Formula	Symmetry	Method	Result
AgLiO	I4/mmm	r2SCAN, quasi-harmonic to first order	mean linear thermal expansion at 300 K by r2SCAN 13.5 10⁻⁶/K; mean linear thermal expansion from 300 to 1000 K by r2SCAN 16.3 10⁻⁶/K; mean Grüneisen parameter at 300 K by r2SCAN 1.09; thermal pressure coefficient at 300 K by r2SCAN 2.75 MPa/K
MgZn3Se4	P-43m	r2SCAN, quasi-harmonic to first order	mean linear thermal expansion at 300 K by r2SCAN 7.4 10⁻⁶/K; mean linear thermal expansion from 300 to 1000 K by r2SCAN 8.0 10⁻⁶/K; mean Grüneisen parameter at 300 K by r2SCAN 0.81; thermal pressure coefficient at 300 K by r2SCAN 1.34 MPa/K
antiperovskite AlCLu3	-	r2SCAN, quasi-harmonic to first order	mean linear thermal expansion at 300 K by r2SCAN 7.37 10⁻⁶/K; mean linear thermal expansion from 300 to 1000 K by r2SCAN 8.0 10⁻⁶/K; mean Grüneisen parameter at 300 K by r2SCAN 1.16; thermal pressure coefficient at 300 K by r2SCAN 2.06 MPa/K
GeSi7Zr8	P-1	r2SCAN, quasi-harmonic to first order	mean linear thermal expansion at 300 K by r2SCAN 7.6 10⁻⁶/K; mean linear thermal expansion from 300 to 1000 K by r2SCAN 8.35 10⁻⁶/K; mean Grüneisen parameter at 300 K by r2SCAN 1.59; thermal pressure coefficient at 300 K by r2SCAN 3.29 MPa/K
Fe5GaGe2	I4/mmm	r2SCAN, quasi-harmonic to first order	mean linear thermal expansion at 300 K by r2SCAN 13.2 10⁻⁶/K; mean linear thermal expansion from 300 to 1000 K by r2SCAN 13.7 10⁻⁶/K; mean Grüneisen parameter at 300 K by r2SCAN 1.71; thermal pressure coefficient at 300 K by r2SCAN 5.23 MPa/K
Sr3MgSi2O8	C2/c	r2SCAN, quasi-harmonic to first order	mean linear thermal expansion at 300 K by r2SCAN 10.4 10⁻⁶/K; mean linear thermal expansion from 300 to 1000 K by r2SCAN 11.8 10⁻⁶/K; mean Grüneisen parameter at 300 K by r2SCAN 1.40; thermal pressure coefficient at 300 K by r2SCAN 3.32 MPa/K
wurtzite-stannite Cu2MgSe4Si	-	r2SCAN, quasi-harmonic to first order	mean linear thermal expansion at 300 K by r2SCAN 9.9 10⁻⁶/K; mean linear thermal expansion from 300 to 1000 K by r2SCAN 10.6 10⁻⁶/K; mean Grüneisen parameter at 300 K by r2SCAN 1.10; thermal pressure coefficient at 300 K by r2SCAN 1.90 MPa/K; thermal expansion along a at 300 K by r2SCAN 9.4 10⁻⁶/K; thermal expansion along b at 300 K by r2SCAN 12.5 10⁻⁶/K
Ni4P2Ti	P42/mnm	r2SCAN, quasi-harmonic to first order	mean linear thermal expansion at 300 K by r2SCAN 11.0 10⁻⁶/K; mean linear thermal expansion from 300 to 1000 K by r2SCAN 12.1 10⁻⁶/K; mean Grüneisen parameter at 300 K by r2SCAN 2.08; thermal pressure coefficient at 300 K by r2SCAN 6.75 MPa/K